Calculated properties

At the r2SCAN meta-GGA level, Ir4Re3 [#176] shows a formation energy from the elements of -0.2 eV atom⁻¹. At the DFT (PBEsol) level, SnRu3Zr4La [#129] shows a formation energy from the elements of -0.6 eV atom⁻¹. At the r2SCAN meta-GGA level, TiSmO2N [#31] shows a formation energy from the elements of -3.0 eV atom⁻¹. At the r2SCAN meta-GGA level, Sr3B2N4 [I4/mmm] shows a formation energy from the elements of -1.1 eV atom⁻¹. According to r2SCAN+U, Ti2Si2O7 [C2/m] has a formation energy from the elements of -3.1 eV atom⁻¹. According to r2SCAN meta-GGA, MnSmSb2 [#129] has a formation energy from the elements of -0.8 eV atom⁻¹. At the r2SCAN meta-GGA level, ThCaN2 [#141] shows a formation energy from the elements of -1.6 eV atom⁻¹. At the r2SCAN+rVV10 level, In2Pr9As8 [#166] shows a formation energy from the elements of -1.6 eV atom⁻¹. At the r2SCAN meta-GGA level, Gd8AuGa7O24 [P-1] shows a formation energy from the elements of -2.8 eV atom⁻¹. According to r2SCAN+rVV10, InTlSe2 [#166] has a formation energy from the elements of -0.6 eV atom⁻¹. At the r2SCAN meta-GGA level, Mo3Y2N6 [#193] shows a formation energy from the elements of -1.2 eV atom⁻¹. At the r2SCAN meta-GGA level, BaBe2P2O8 [#147] shows a formation energy from the elements of -2.9 eV atom⁻¹.